{"formula": "zinc-blende GeSi", "sg": "F-43m", "case": "interstitial P, ordered model, charge +1", "xc": "PBEsol (partly with r2SCAN force constants) + T-matrix", "remark": "not checked against measurements; from a small supercell, whose images affect the defect strongly; the real, disordered material conducts heat much less well; the force constants are rough", "phonon-scattering resonance frequency f_res [THz]": 1.9}
{"formula": "beta-Si3N4", "case": "As_{N}, N Wyckoff site 6h, neutral charge state, As displaced from the site on relaxation", "xc": "PBEsol (partly with r2SCAN force constants) + T-matrix", "remark": "not checked against measurements; this method makes the pure crystal's conductivity far too high", "phonon-scattering resonance frequency f_res [THz]": 3.2}
{"formula": "C", "sg": "Fd-3m", "case": "O on C's site, charge -1, 1 unpaired electron", "xc": "HSE06 (partly with r2SCAN force constants) + T-matrix", "remark": "not checked against measurements; leaves out scattering by the defect's spin or reorientation; rough, as its spin state depends on the k-points", "phonon-scattering resonance frequency f_res [THz]": 9.7}
{"formula": "wurtzite GaN", "sg": "P63mc", "case": "Be on Ga's site, charge -1", "xc": "HSE06 (partly with r2SCAN force constants) + T-matrix", "remark": "not checked against measurements; the defect's scattering is probably a little low; a weak resonance can come from the cell's size", "phonon-scattering resonance frequency f_res [THz]": 7.9}
{"formula": "wurtzite BeO", "sg": "P63mc", "case": "Hf on Be's site, charge +2", "xc": "HSE06 (partly with r2SCAN force constants) + T-matrix", "remark": "not checked against measurements; the defect's scattering is probably a little low; a weak resonance can come from the cell's size; rough, as a distortion around the defect is nearly unstable", "phonon-scattering resonance frequency f_res [THz]": 2.9}
{"formula": "zinc-blende BP", "sg": "F-43m", "case": "Cr on B's site, neutral, 3 unpaired electrons", "xc": "HSE06 (partly with r2SCAN force constants) + T-matrix", "remark": "not checked against measurements; leaves out scattering by the defect's spin or reorientation; rough, as its electronic state depends on the k-points; rough, as an atom is too loosely held to be harmonic", "phonon-scattering resonance frequency f_res [THz]": 1.0}
{"formula": "GaAs", "case": "Sb_{Ga}, q = +1, spin S = 1/2", "xc": "HSE06 (partly with r2SCAN force constants) + T-matrix", "remark": "not checked against measurements; the defect's scattering is probably a little low; a weak resonance can come from the cell's size; leaves out scattering by the defect's spin or reorientation; from a small supercell, whose images affect the defect strongly", "phonon-scattering resonance frequency f_res [THz]": 1.4}
{"formula": "InAs", "case": "F_{i}, in the q = -1 charge state", "xc": "PBEsol (partly with r2SCAN force constants) + T-matrix", "remark": "not checked against measurements; the defect's scattering is probably a little low; a weak resonance can come from the cell's size; the host's gap nearly or wholly closes in this functional", "phonon-scattering resonance frequency f_res [THz]": 2.4}
{"formula": "3C-SiC", "sg": "F-43m", "case": "Zn_{C}, +4 charge state, Zn relaxes to an interstitial-like position next to the vacated site", "xc": "PBEsol (partly with r2SCAN force constants) + T-matrix", "remark": "not checked against measurements; the defect's scattering is probably a little low; a weak resonance can come from the cell's size; from a small supercell, whose images affect the defect strongly", "phonon-scattering resonance frequency f_res [THz]": 3.1}
{"formula": "AlN", "case": "Si_{N}, in the q = -1 charge state", "xc": "PBEsol (partly with r2SCAN force constants) + T-matrix", "remark": "not checked against measurements; the defect's scattering is probably a little low; a weak resonance can come from the cell's size; the change in the bonds probably reaches beyond the atoms calculated", "phonon-scattering resonance frequency f_res [THz]": 4.5}
{"formula": "cubic BAs", "case": "Cu_{i}, in the q = +1 charge state", "xc": "r2SCAN + T-matrix", "remark": "not checked against measurements", "phonon-scattering resonance frequency f_res [THz]": 3.1}
{"formula": "diamond-cubic Ge", "sg": "Fd-3m", "case": "Pd on Ge's site, neutral", "xc": "PBEsol (partly with r2SCAN force constants) + T-matrix", "remark": "not checked against measurements; the change in the bonds probably reaches beyond the atoms calculated; rough, as its electronic state depends on the k-points; the host's gap nearly or wholly closes in this functional; rough, as an atom is too loosely held to be harmonic; the force constants are rough", "phonon-scattering resonance frequency f_res [THz]": 0.57}
{"formula": "Si", "case": "In_{Si}, in the q = -1 charge state", "xc": "r2SCAN + T-matrix", "remark": "not checked against measurements", "phonon-scattering resonance frequency f_res [THz]": 2.4}
{"formula": "zinc-blende InP", "sg": "F-43m", "case": "N on P's site, neutral", "xc": "r2SCAN + T-matrix", "remark": "not checked against measurements", "phonon-scattering resonance frequency f_res [THz]": 2.9}
{"formula": "cubic In2O3", "case": "Sr_{In}, In(S6) site, q = -1", "xc": "HSE06 (partly with r2SCAN force constants) + T-matrix", "remark": "not checked against measurements; the defect's scattering is probably a little low; a weak resonance can come from the cell's size", "phonon-scattering resonance frequency f_res [THz]": 2.1}
{"formula": "GaSb", "case": "B_{Ga}, charge state q = 0", "xc": "PBEsol (partly with r2SCAN force constants) + T-matrix", "remark": "not checked against measurements; the host's gap nearly or wholly closes in this functional", "phonon-scattering resonance frequency f_res [THz]": 2.6}
{"formula": "zinc-blende GaP", "sg": "F-43m", "case": "In on Ga's site, neutral", "xc": "PBEsol (partly with r2SCAN force constants) + T-matrix", "remark": "not checked against measurements", "phonon-scattering resonance frequency f_res [THz]": 2.1}
{"formula": "B3 AlP", "case": "C_{Al}, in the q = +1 charge state", "xc": "r2SCAN + T-matrix", "remark": "not checked against measurements; the defect's scattering is probably a little low; a weak resonance can come from the cell's size", "phonon-scattering resonance frequency f_res [THz]": 6.6}
{"formula": "sapphire (Al2O3)", "case": "As_{O}, +5 charge state, As relaxes to an interstitial-like position next to the vacated site", "xc": "PBEsol (partly with r2SCAN force constants) + T-matrix", "remark": "not checked against measurements; the defect's scattering is probably a little low; a weak resonance can come from the cell's size; rough, as an atom is too loosely held to be harmonic", "phonon-scattering resonance frequency f_res [THz]": 1.6}